Calculated properties

r2SCAN+U run on CaMn2O4 (No. 60) finished: total magnetic moment per atom = 0.00 μB/atom
r²SCAN run on TlCuZrS3 (No. 63) finished: total magnetic moment per atom = 0.00 μB/atom
r2SCANh run on ZnIn2SnP4 (No. 121) finished: total magnetic moment per atom = 0.00 μB/atom
r²SCAN run on Li2PdIn (F-43m) finished: total magnetic moment per atom = 0.00 μB/atom
r2SCAN+rVV10 run on K2NiF4-type Ba2ZrS4 finished: total magnetic moment per atom = 0.00 μB/atom
r2SCAN+U run on CuFeGa4O8 (I-4m2) (remark: the magnetic order is undecided) finished: total magnetic moment per atom = 0.36 μB/atom
r2SCANh run on SrLa2Mg3Sb2O12 (No. 1) finished: total magnetic moment per atom = 0.00 μB/atom
r2SCAN+U run on Rb2W2O7 (P21/c) finished: total magnetic moment per atom = 0.00 μB/atom
r²SCAN run on Hf2IrN2 (No. 139) finished: total magnetic moment per atom = 0.00 μB/atom
HSEsol run on Bi2TiO5 (No. 36) finished: total magnetic moment per atom = 0.00 μB/atom
r²SCAN run on SmPtSi (I41md) (remark: 4f moments left out) finished: total magnetic moment per atom = 0.00 μB/atom
r2SCAN+D4 run on Ta8Al (No. 139) finished: total magnetic moment per atom = 0.00 μB/atom
r²SCAN run on SrPd5 (P6/mmm) finished: total magnetic moment per atom = 0.00 μB/atom
r2SCAN+U run on CuMo2O7 (No. 13) finished: total magnetic moment per atom = 0.00 μB/atom
r²SCAN run on Sc3AlSi2 (No. 63) finished: total magnetic moment per atom = 0.00 μB/atom
HSE06 run on Cu2SeBr (No. 122) finished: total magnetic moment per atom = 0.25 μB/atom